First-principles data

| Formula | Symmetry | System | Functional | Remark | Result | experiment |
|---|---|---|---|---|---|---|
| hexagonal ordered SrAl₀.₅In₀.₅Sn | P6₃mc | - | PBEsol | - | heat of formation -0.51 eV/atom | - |
| orthorhombic ordered Zn₀.₂₅Cd₀.₇₅P₂ | C222 | - | PET-OMAD-S (machine-learned potential) | - | incompressibility 53 GPa | - |
| (010) monoclinic YAl₃N₄ surface | Cm | d_slab = 6.6 Å | PBE | - | γ_surf 1.22 J m⁻² | - |
| Al5P3Sb2 | I-4m2 | - | r²SCAN | - | calculated largest energy gap near the Fermi level 1.212 eV; calculated energy of the lowest unoccupied state relative to the highest occupied state 1.212 eV | - |
| Cd3SeTe2 | I-4m2 | (100) surface, 6.7 Å film | PBEsol | - | CBM depth below vacuum 3.95 eV | - |
| (010) monoclinic ordered Sr₀.₅Ca₀.₅Zn₂P₂ surface | C2/m | d_slab = 4.0 Å | PBEsol | - | ionization energy 4.36 eV | - |
| theta-Al₂O₃ | - | - | AM05 | doubtful: it includes the strain energy of another functional's geometry | heat of formation -2.92 eV/atom | Al2O3 (α, R-3c): formation enthalpy = -400.4 kcal/mol, or -3.473 eV/atom (298.16 K) |
| (100) orthorhombic PtPdGeSi surface | Pmn2₁ | d_slab = 8.9 Å | PW91 | - | average DOS within approximately ±0.2 eV of the Fermi level 0.423 states/eV per atom | - |
| Mg2Sn2As3 | R3m | (11-20) surface, 4.1 Å film | r²SCAN | doubtful | average DOS within approximately ±0.2 eV of the Fermi level 0.166 states/eV per atom | - |
| MnP-type PtGe | Pnma | Sn-on-Ge substitution (Sn_Ge), site fraction 1/16 | PBEsol | - | unit-cell edge length a 5.785 Å; unit-cell parameter b 3.711 Å; cell parameter along the c axis 6.106 Å; average distance from the impurity site to the 6 nearest atoms 2.684 Å; atomic volume change ΔΩ/Ω_0 1.246 % | - |
| (100) rutile GeO₂ surface | - | d_slab = 11.1 Å | r²SCAN | doubtful: it includes the strain energy of another functional's geometry | γ_surf 1.24 J m⁻² | - |
| (110) bcc Fe surface | Im3̄m | d_slab = 9.8 Å | PBEsol | - | total magnetic moment per atom 2.26 μB per atom | - |
| Y3In2N5 | R-3m | Cd substituting for In, 1 in 6 | SevenNet-l3i5 (machine-learned potential) | - | substitution energy 0.67 eV | - |
| zircon-type ThSiO₄ | - | - | PBEsol | - | incompressibility 176 GPa | - |
| LaIrSi3 | I4mm | neutral Si vacancy (4-fold site), 25-atom cell | r²SCAN | - | mean radial displacement of the defect's first coordination shell (positive outward) 0.061 Å; largest host-atom relaxation distance 0.093 Å | - |
| monoclinic Al₃AsSb₂ | Cm | neutral Al on the Sb site (Al_Sb), -1% biaxial (001) strain, 30-atom supercell, elemental reference states | PBE | doubtful | energy of formation 2.37 eV | - |
| (112̄0) trigonal ordered In₀.₅Ga₀.₂₅Al₀.₂₅N surface | P3m1 | d_slab = 5.1 Å | LDA | doubtful: it includes the strain energy of another functional's geometry | γ_surf 1.76 J m⁻² | - |
| tetragonal RbAlHf₂O₆ | P4/mmm | - | LDA | - | heat of formation -3.37 eV/atom | - |
| (001) β-Co surface | - | d_slab = 12.1 Å | vdW-DF-cx | - | average DOS within approximately ±0.2 eV of the Fermi level 1.183 states/eV per atom; spin polarization P close to the Fermi level -73.20 %; largest single-site spin moment (m_max) 1.815 μB | - |
| orthorhombic CoNi₂Si₆ | Immm | - | PBE | - | heat of formation -0.41 eV/atom | - |
| cubic CsTiCl₃ | Pm3̄m | - | SevenNet-l3i5 (machine-learned potential) | not the ground state | heat of formation -1.62 eV/atom | CsTiCl3 (P63/mmc): formation enthalpy = -245.7 kcal/mol |
| wurtzite ZnSe | P63mc | (10-10) surface, 10.3 Å film | PBEsol | - | γ_surf 0.37 J m⁻² | ZnSe (F-43m): surface energy = 0.6 J/m² ((110) face, fracture energy, fracture experiments) |
| (112̄0) trigonal CaAl₂PbSi surface | P3m1 | d_slab = 8.7 Å | LDA | - | CBM depth below vacuum 3.68 eV | - |
| (010) orthorhombic ordered TaAs₀.₅P₀.₅ surface | Imm2 | d_slab = 5.1 Å | PBEsol | - | average DOS within approximately ±0.2 eV of the Fermi level 0.826 states/eV per atom | - |